DFT-PBEsol gives the (100) surface of CuTa2O6 (space group P-1) (10.9 Å slab) (remark: not the ground state) an electron affinity χ of 5.48 eV. DFT-r2SCAN predicts that a neutral C interstitial in Si6C5Ge (space group C222) (72-atom cell) has a maximum host-atom displacement Δr_max of 1.561 Å.